First-principles data

| Crystal | Space group | Case | Functional | Mean nearest-neighbour distance [angstrom] | Mean distance d_avg of the 6 nearest atoms from the Ti site [angstrom] |
|---|---|---|---|---|---|
| Ti2InS3 | P-3m1 | on the lattice of Zr2InS3 | GGA-PBE | 2.703 | 2.515 |